First-principles data

crystal  system  theory  remark  internal electric field along the film normal (positive along the polarization) [MV/cm]
a shorted capacitor of polar (Pca21) Hf0.5Zr0.5O2 (001) between Ti-ended TiN(111) electrodes  8 cation planes thick, ordered alloy, rock-salt TiN strained to fit the film, single domain, polarization counted from cubic fluorite, with Si in place of all the outermost cations at its top interface, polarized away from the top interface  PBEsol on r2SCAN+rVV10 geometries  not checked against measurements; an interface reacted; the film became distorted at an interface  -6.5
a shorted capacitor of wurtzite AlN (0001) between Ru(0001) electrodes  8 cation planes thick, hcp Ru strained to fit the film, abrupt single-domain model, with 1/3 N removed for each outermost cation at its top interface, polarized away from the top interface  LDA on r2SCAN+rVV10 geometries  not checked against measurements  4.4